Calculated properties

P-3m1 SnS₂ (0001) grown on P2₁3 FeSi (100) by r2SCAN+rVV10 -> interfacial work of separation 1.45 J m⁻², shortest interatomic distance across the interface 2.14 angstrom, interface dipole potential 1.14 eV
Fm-3m LiF (100) grown on F-43m CdS (100), lattice match 2 by r2SCAN+rVV10 -> interfacial work of separation 0.301 J m⁻², shortest interatomic distance across the interface 2.55 angstrom, interface dipole potential -0.861 eV